First-principles data

[r2SCAN meta-GGA] monoclinic ZrO2 (P21/c), interstitial Fe (Fe_{i}) diffusion, path: the lowest for long-range travel along one line, charge +3 (remark: a change of spin could lower the barrier; a rival form or path lies close; the supercell may bias an open shell's anisotropy; not checked against measurements): lowest principal value of the migration dipole tensor, P_saddle − ⟨P_ground⟩ with the ground state averaged over its orientations (positive when it dilates the lattice) = 0.4 eV, middle eigenvalue of ΔP = P_saddle − ⟨P_ground state⟩, with ⟨ ⟩ the average over orientations (positive for lattice expansion) = 7.5 eV, maximum eigenvalue of the elastic dipole difference P_saddle − ⟨P_gs⟩, with ⟨ ⟩ the average over orientations (positive = expansive) = 19.4 eV
[HSE06 hybrid DFT] Si2N2O (Cmc21), Ca migration by the interstitial mechanism, path: the lowest for long-range travel along one line, charge +2 (remark: not checked against measurements): lowest principal value of the migration dipole tensor, P_saddle − ⟨P_ground⟩ with the ground state averaged over its orientations (positive when it dilates the lattice) = -3.0 eV, middle eigenvalue of ΔP = P_saddle − ⟨P_ground state⟩, with ⟨ ⟩ the average over orientations (positive for lattice expansion) = -0.7 eV, maximum eigenvalue of the elastic dipole difference P_saddle − ⟨P_gs⟩, with ⟨ ⟩ the average over orientations (positive = expansive) = 10.1 eV
[HSE06 hybrid DFT] wurtzite BeO (P63mc), S migration by the interstitial mechanism, path: the lowest for long-range travel, charge -2 (remark: not checked against measurements): lowest principal value of the migration dipole tensor, P_saddle − ⟨P_ground⟩ with the ground state averaged over its orientations (positive when it dilates the lattice) = -10.2 eV, middle eigenvalue of ΔP = P_saddle − ⟨P_ground state⟩, with ⟨ ⟩ the average over orientations (positive for lattice expansion) = -4.0 eV, maximum eigenvalue of the elastic dipole difference P_saddle − ⟨P_gs⟩, with ⟨ ⟩ the average over orientations (positive = expansive) = 25.8 eV
[r2SCAN meta-GGA] cassiterite (SnO2), interstitial Ag (Ag_{i}) diffusion, path: the lowest for long-range travel along one line, charge +2 (remark: the supercell may bias an open shell's anisotropy; not checked against measurements): lowest principal value of the migration dipole tensor, P_saddle − ⟨P_ground⟩ with the ground state averaged over its orientations (positive when it dilates the lattice) = -1.7 eV, middle eigenvalue of ΔP = P_saddle − ⟨P_ground state⟩, with ⟨ ⟩ the average over orientations (positive for lattice expansion) = -0.4 eV, maximum eigenvalue of the elastic dipole difference P_saddle − ⟨P_gs⟩, with ⟨ ⟩ the average over orientations (positive = expansive) = -0.4 eV
[r2SCAN meta-GGA] 3C-SiC (F-43m), vacancy-mediated Sn diffusion on the Si sublattice, path: the lowest for long-range travel, charge +1 (remark: not checked against measurements): lowest principal value of the migration dipole tensor, P_saddle − ⟨P_ground⟩ with the ground state averaged over its orientations (positive when it dilates the lattice) = 6.4 eV, middle eigenvalue of ΔP = P_saddle − ⟨P_ground state⟩, with ⟨ ⟩ the average over orientations (positive for lattice expansion) = 12.6 eV, maximum eigenvalue of the elastic dipole difference P_saddle − ⟨P_gs⟩, with ⟨ ⟩ the average over orientations (positive = expansive) = 35.0 eV
[DFT (PBEsol)] anatase TiO2 (I41/amd), interstitial Pd (Pd_{i}) diffusion, path: the lowest for long-range travel, charge +2 (remark: not checked against measurements): lowest principal value of the migration dipole tensor, P_saddle − ⟨P_ground⟩ with the ground state averaged over its orientations (positive when it dilates the lattice) = -2.4 eV, middle eigenvalue of ΔP = P_saddle − ⟨P_ground state⟩, with ⟨ ⟩ the average over orientations (positive for lattice expansion) = 4.4 eV, maximum eigenvalue of the elastic dipole difference P_saddle − ⟨P_gs⟩, with ⟨ ⟩ the average over orientations (positive = expansive) = 9.1 eV
[r2SCAN meta-GGA] BN (F-43m), vacancy-mediated S diffusion on the N sublattice, path: the lowest for long-range travel, charge +2 (remark: the pair may not be bound; not checked against measurements): lowest principal value of the migration dipole tensor, P_saddle − ⟨P_ground⟩ with the ground state averaged over its orientations (positive when it dilates the lattice) = -11.4 eV, middle eigenvalue of ΔP = P_saddle − ⟨P_ground state⟩, with ⟨ ⟩ the average over orientations (positive for lattice expansion) = 1.3 eV, maximum eigenvalue of the elastic dipole difference P_saddle − ⟨P_gs⟩, with ⟨ ⟩ the average over orientations (positive = expansive) = 36.1 eV